First-principles data

crystal, space group, functional, shear elastic modulus [GPa], E-modulus [GPa], Poisson's ratio, calculated density [g/cm³], B [GPa], universal anisotropy
hexagonal SnTi4Hf, P6/mmm, r2SCAN, 63.1, 158, 0.26, 7.28, 108, 0.59